Simulation summary

Q: What does ωB97M-V//ωB97X-D3(BJ) give for the product complex for the gas-phase ligand-exchange reaction SiBr$_{4}$ + AlH(CH$_{3}$)$_{2}$ → SiHBr$_{3}$ + Al(CH$_{3}$)$_{2}$Br (spin-zero state) (remark: not checked against measurements)?
A: The H − H(separated reactants) at 298 K is -119.4 kJ mol⁻¹.

Q: What does PW6B95-D3(BJ)//ωB97X-D3(BJ) give for the reactant complex of the gas-phase reaction Si(CH3)3(N(CH3)2) + Si(OOH)(OSiH3)3 → Si(CH3)3(OOSi(OSiH3)3) + HN(CH3)2 (singlet; second reactant: a molecular model of a hydroperoxide; surface modeled: silica) (remark: not checked against measurements)?
A: The H − H(separated reactants) at 298 K is -51.3 kJ mol⁻¹.

Task: estimate the PBE0-D3(BJ)//ωB97X-D3(BJ) result for an intermediate of the gas-phase ligand exchange Ru(CH3)Cp(CO)2 + AlH3 → RuH(CH3)(CO)2 + AlH2Cp (singlet, both breaking and forming bonds present) (remark: not checked against measurements).
Answer: H − H(separated reactants) at 298 K -77.0 kJ mol⁻¹

Task: estimate the PBE0-D3(BJ)//ωB97X-D3(BJ) result for the reactant complex of the gas-phase abstraction Rh(C2H4)2(acac) + OH → Rh(CH3C(O)CHC(CH2)O)(C2H4)2 + H2O (doublet; acac: acetylacetonate) (remark: not checked against measurements).
Answer: H − H(separated reactants) at 298 K -104.8 kJ mol⁻¹

Q: What does ωB97M-V//ωB97X-D3(BJ) give for an intermediate of the gas-phase oxidative addition RhCp(CO) + CH4 → RhH(CH3)Cp(CO) (singlet, both breaking and forming bonds present) (remark: not checked against measurements)?
A: The H − H(separated reactants) at 298 K is -48.0 kJ mol⁻¹.

Task: estimate the ωB97M-V//ωB97X-D3(BJ) result for the reactant complex of the gas-phase abstraction Ir(MeCp)(cod) + H → Ir(cyclo[C(CH2)CHCHCHCH])(cod) + H2 (doublet; cod: 1,5-cyclooctadiene) (remark: not checked against measurements).
Answer: H − H(separated reactants) at 298 K 0.9 kJ mol⁻¹

Q: What does ωB97M-V//ωB97X-D3(BJ) give for the post-reactive complex in the gas-phase abstraction reaction of O atoms with SiH$_{3}$N(CH$_{3}$)$_{2}$ to give SiH$_{2}$N(CH$_{3}$)$_{2}$ and OH (spin triplet) (remark: not checked against measurements)?
A: The H − H(separated reactants) at 298 K is -71.5 kJ mol⁻¹.

Task: estimate the PW6B95-D3(BJ)//ωB97X-D3(BJ) (ωB97X-V for some structures) result for the reactant complex of the gas-phase protolysis Ni(acac)2 + CH3OH → Ni(CH3O)(acac) + Hacac (triplet; Hacac: acetylacetone (enol), acac: acetylacetonate) (remark: not checked against measurements; a ground state's spin is unsure).
Answer: H − H(separated reactants) at 298 K -53.3 kJ mol⁻¹

Task: estimate the r2SCAN-D4//ωB97X-D3(BJ) result for the reactant complex of the gas-phase oxygen transfer Ru(dmbd)(CO)2 + N2O → RuO(dmbd)(CO)2 + N2 (singlet; dmbd: 2,3-dimethylbutadiene) (remark: not checked against measurements).
Answer: H − H(separated reactants) at 298 K -64.7 kJ mol⁻¹

Task: estimate the PW6B95-D3(BJ)//ωB97X-D3(BJ) result for the reactant complex of the gas-phase reaction HfI4 + Si(NH2)4 → Hf(NHSi(NH2)3)I3 + HI (singlet; second reactant: a molecular model of an amino group; surface modeled: silicon nitride) (remark: not checked against measurements).
Answer: H − H(separated reactants) at 298 K -166.1 kJ mol⁻¹

Task: estimate the PW6B95-D3(BJ)//ωB97X-D3(BJ) result for the reactant complex of the gas-phase ligand exchange TiCpCl3 + Al(CH3)3 → Ti(CH3)CpCl2 + Al(CH3)2Cl (spin-zero state) (remark: not checked against measurements).
Answer: H − H(separated reactants) at 298 K -41.2 kJ mol⁻¹

Q: What does PW6B95-D3(BJ)//ωB97X-D3(BJ) give for the gas-phase association complex of HfCl$_{4}$ and cyclo-(OSiH$_{2}$OSiH$_{2}$) preceding formation of Hf(OSiH$_{2}$OSiH$_{2}$Cl)Cl$_{3}$ (singlet; second reactant: a molecular model of a siloxane ring of two Si; surface modeled: silica) (remark: not checked against measurements)?
A: The H − H(separated reactants) at 298 K is -86.9 kJ mol⁻¹.

Q: What does ωB97M-V//ωB97X-D3(BJ) give for the reactant complex of the gas-phase oxidative addition Rh(C2H4)Cp + CH3CH2I → Rh(C2H4)(C2H5)CpI (singlet) (remark: not checked against measurements)?
A: The H − H(separated reactants) at 298 K is -92.3 kJ mol⁻¹.

Q: What does PBE0-D3(BJ)//ωB97X-D3(BJ) give for the reactant complex of the gas-phase oxidative addition Rh(C2H4)(acac) + Si2H6 → Rh(C2H4)(SiH3)2(acac) (singlet; acac: acetylacetonate) (remark: not checked against measurements)?
A: The H − H(separated reactants) at 298 K is -172.9 kJ mol⁻¹.

Q: What does ωB97M-V//ωB97X-D3(BJ) give for the reactant complex of the gas-phase reaction Ru(chd)(CO)2 + HOSiH2OSiH2OH → RuH(OSiH2OSiH2OH)(chd)(CO)2 (singlet; second reactant: a molecular model of a pair of neighbouring silanols; surface modeled: silica; chd: 1,3-cyclohexadiene) (remark: not checked against measurements)?
A: The H − H(separated reactants) at 298 K is -127.6 kJ mol⁻¹.

Task: estimate the PBE0-D3(BJ)//ωB97X-D3(BJ) result for the reactant complex of the gas-phase insertion IrF6 + SiCl2 → Ir(SiCl2F)F5 (quartet) (remark: not checked against measurements; strong spin-orbit coupling is left out).
Answer: H − H(separated reactants) at 298 K -212.6 kJ mol⁻¹

Q: What does PW6B95-D3(BJ)//ωB97X-D3(BJ) give for the reactant complex of the gas-phase ligand exchange WOF4 + AlH(CH3)2 → WH(O)F3 + Al(CH3)2F (singlet) (remark: not checked against measurements)?
A: The H − H(separated reactants) at 298 K is -103.5 kJ mol⁻¹.

Task: estimate the ωB97M-V//ωB97X-D3(BJ) result for the product complex of the gas-phase reaction Si(CH3)2(N(CH3)2)2 + B(OH)(OSiH3)2 → Si(CH3)2(N(CH3)2)(OB(OSiH3)2) + HN(CH3)2 (singlet; second reactant: a molecular model of boron's hydroxyl; surface modeled: silica) (remark: not checked against measurements).
Answer: H − H(separated reactants) at 298 K -125.7 kJ mol⁻¹

Task: estimate the ωB97M-V//ωB97X-D3(BJ) result for the product complex for the gas-phase ligand-exchange reaction GaF$_{3}$ + Al(CH$_{3}$)$_{3}$ → Ga(CH$_{3}$)F$_{2}$ + Al(CH$_{3}$)$_{2}$F (spin-zero state) (remark: not checked against measurements).
Answer: H − H(separated reactants) at 298 K -322.7 kJ mol⁻¹

Task: estimate the ωB97M-V//ωB97X-D3(BJ) result for the entrance-channel complex of the gas-phase Ta(CH$_{3}$)$_{3}$Cl$_{2}$ + H → Ta(CH$_{3}$)$_{3}$Cl + HCl abstraction (S = 1/2) (remark: not checked against measurements; strong spin-orbit coupling is left out).
Answer: H − H(separated reactants) at 298 K 3.5 kJ mol⁻¹

Task: estimate the ωB97M-V//ωB97X-D3(BJ) result for the product complex for the gas-phase ligand-exchange reaction HfF$_{4}$ + Al(CH$_{3}$)$_{2}$Cl → HfClF$_{3}$ + Al(CH$_{3}$)$_{2}$F (spin-zero state) (remark: not checked against measurements).
Answer: H − H(separated reactants) at 298 K -147.7 kJ mol⁻¹

Q: What does PBE0-D3(BJ)//ωB97X-D3(BJ) give for an intermediate of the gas-phase oxidative addition Mo(CH2CHCH2)Cp(CO) + Si2H6 → Mo(CH2CHCH2)(SiH3)2Cp(CO) (singlet, both breaking and forming bonds present) (remark: not checked against measurements)?
A: The H − H(separated reactants) at 298 K is -148.7 kJ mol⁻¹.

Task: estimate the ωB97M-V//ωB97X-D3(BJ) result for the reactant complex of the gas-phase abstraction WH2Cp2 + OH → WHCp2 + H2O (S = 1/2) (remark: not checked against measurements; strong spin-orbit coupling is left out).
Answer: H − H(separated reactants) at 298 K -122.1 kJ mol⁻¹

Q: What does PBE0-D3(BJ)//ωB97X-D3(BJ) give for an intermediate of the gas-phase reaction HN(CH3)2 + Si(OH)(OSiH3)3 → H2O + Si(OSiH3)3(N(CH3)2) (singlet, whose only reacting bonds are the old H-N and the new Si-N; second reactant: a molecular model of a lone silanol; surface modeled: silica) (remark: not checked against measurements)?
A: The H − H(separated reactants) at 298 K is 78.4 kJ mol⁻¹.

Task: estimate the PBE0-D3(BJ)//ωB97X-D3(BJ) result for the product complex of the gas-phase reaction Si(OCH3)3(CH2CH2CH3) + HOSiH2OSiH2OH → Si(OCH3)2(CH2CH2CH3)(OSiH2OSiH2OH) + CH3OH (singlet; path: proton relay through the neighboring OH; second reactant: a molecular model of a pair of neighbouring silanols; surface modeled: silica) (remark: not checked against measurements).
Answer: H − H(separated reactants) at 298 K -84.6 kJ mol⁻¹

Q: What does PBE0-D3(BJ)//ωB97X-D3(BJ) give for the reactant adduct in the vapor-phase ligand-exchange step CuCl + Si$_{2}$H$_{6}$ → CuH + SiH$_{3}$SiH$_{2}$Cl (spin-zero state) (remark: not checked against measurements)?
A: The H − H(separated reactants) at 298 K is -112.9 kJ mol⁻¹.

Task: estimate the r2SCAN-D4//ωB97X-D3(BJ) result for the reactant complex for WF$_{6}$ + Si(NH$_{2}$)$_{4}$ → W(NHSi(NH$_{2}$)$_{3}$)F$_{5}$ + HF in the gas phase (singlet; second reactant: a molecular model of an amino group; surface modeled: silicon nitride) (remark: not checked against measurements).
Answer: H − H(separated reactants) at 298 K -51.0 kJ mol⁻¹

Q: What does ωB97M-V//ωB97X-D3(BJ) give for the reactant adduct in the vapor-phase ligand-exchange step ScCl$_{3}$ + Al(CH$_{3}$)$_{3}$ → Sc(CH$_{3}$)Cl$_{2}$ + Al(CH$_{3}$)$_{2}$Cl (spin-zero state) (remark: not checked against measurements)?
A: The H − H(separated reactants) at 298 K is -79.0 kJ mol⁻¹.

Q: What does PBE0-D3(BJ)//ωB97X-D3(BJ) give for an intermediate of the gas-phase oxidative addition Ru(cod)(CO)2 + H2 → RuH2(cod)(CO)2 (singlet, with both the old and the new bonds; cod: 1,5-cyclooctadiene) (remark: not checked against measurements)?
A: The H − H(separated reactants) at 298 K is -54.8 kJ mol⁻¹.

Q: What does r2SCAN-D4//ωB97X-D3(BJ) give for the reactant complex of the gas-phase protolysis Al(CH3CH(CH3)O)(CH3)2 + N2H4 → Al(NH2NH)(CH3)2 + CH3CH(CH3)OH (spin-zero state) (remark: not checked against measurements)?
A: The H − H(separated reactants) at 298 K is -112.5 kJ mol⁻¹.

Task: estimate the r2SCAN-D4//ωB97X-D3(BJ) result for the reactant complex of the gas-phase oxidative addition Ru(dmbd)(CO)2 + HCl → RuH(dmbd)Cl(CO)2 (singlet; dmbd: 2,3-dimethylbutadiene) (remark: not checked against measurements).
Answer: H − H(separated reactants) at 298 K -42.2 kJ mol⁻¹

Q: What does r2SCAN-D4//ωB97X-D3(BJ) give for the reactant complex of the gas-phase reaction Si(OCH3)3(CH2CH2CH3) + Si(O)(OSiH3)3 → Si(OCH3)3(CH2CHCH3) + Si(OH)(OSiH3)3 (doublet; second reactant: a molecular model of a non-bridging oxygen, which is an Si-O radical; surface modeled: silica) (remark: not checked against measurements)?
A: The H − H(separated reactants) at 298 K is -48.9 kJ mol⁻¹.